First-principles data

(1 0 0) PdCuIn4 surface (#97), 9.9 Å thick film | r2SCAN+SOC | workfunction: 3.88 eV
(1 1 0) Sc2PdAg surface (#123), 9.4 Å thick film | DFT-r2SCAN | surface energy γ: 1.23 J m-2
(0 1 0) LiCNS surface (#62), 9.1 Å thick film | DFT-HSE06 | calculated energy band gap: 5.10 eV
Ca2Ag4ZnAl3 (#115), Li_Ag defect (site 3 of 3), 1/16 substitution | DFT-r2SCAN (remark: doubtful: the cells may differ in a second way, such as a distortion that only some of them made, so their differences needn't come from the stated change) | density of states N(E) averaged over approximately EF ± 0.4 eV: 0.467 states/eV per atom